Computed values

CoSi₂(111) with an Si-Co-Si surface trilayer, originally bare, with an adsorbed I density of 0.9 atoms nm⁻², removal of one surface atom as Co(g), surface area of 1.10 nm² per cell
functional: RPBE//r2SCAN+rVV10
remark: not checked against measurements; an upper bound
energy of removal at the most favourable site found, using surface ligands where any are needed: 5.43 eV